PBEsol gives C substituting for P in Y8As4P3S [R-3m] (1 in 6) a substitution energy of 3.42 eV.
BEEF-vdW gives the (112̄0) facet of Al₃NbTi₂ [P3̄m1] (4.5 Å film) a density of states within about 0.2 eV of the Fermi energy of 1.083 states/eV per atom.
r2SCAN gives SnCuAg₂Se₄ [I4̄2m] a formation energy from the elements of -0.26 eV/atom.
HSE06 predicts that a neutral vacant nickel site (next to 2 Co, 4 Fe and 6 Ni) in Ni₄Pt₃Co₂Fe₃ [Pm] (24-atom cell) has a density of states within about 0.4 eV of the Fermi energy of 0.299 states/eV per atom, a spin polarisation near the Fermi level of -29.22 %, a total spin magnetic moment of the cell of 36.04 Bohr magnetons and a highest spin moment of any atom of 3.531 Bohr magnetons.
GAM gives vanadium incorporated on the molybdenum sublattice in Mo₂CaO₄ [Imma] (1 in 8) (remark: doubtful) a computed largest energy gap near the Fermi level of 0.863 eV and a computed energy gap between occupied and unoccupied states of 0.000 eV.
r2SCAN predicts that Ni₂Co [Immm] has a unit-cell parameter a of 2.443 angstrom, a lattice parameter b of 3.526 angstrom and a unit cell dimension c of 7.353 angstrom.
BEEF-vdW gives the (110) facet of AlAuTa₂ [P4/mmm] (6.0 Å film) a density of states within about 0.2 eV of the Fermi energy of 0.954 states/eV per atom.
PBEsol predicts that a neutral vacant copper site (next to 8 Al, 5 Cu and 1 Ni) in Al₈Cu₃Ni₃Ir₂ [P4mm] (32-atom cell, from the pure elements) has a formation enthalpy of 0.60 eV.
LDA predicts that a 2D sheet of CrCu₂Se₄ [I4̄2m] (2 layers) has an ionization energy of 4.94 eV.
r2SCAN gives the (100) surface of BaMgO2 [P4/nmm] (5.9 Å film) a computed bandgap energy of 2.92 eV.
PBEsol predicts that D019 Co₃Mo has a total spin magnetic moment of the cell of 4.646 Bohr magnetons and a highest spin moment of any atom of 0.321 Bohr magnetons.
PBEsol gives a (110) slab of TiNaCs₂Br₆ (about 8 Å thick, with Cl for the outermost Br) an ionization energy of 3.86 eV.